Computed values

Q: What does DFT (PBEsol) give for orthorhombic AlInPSb (No. 25)?
A: The E_mix (ref. In2PSb and Al2PSb, both P-4m2) is 8.323 meV per atom.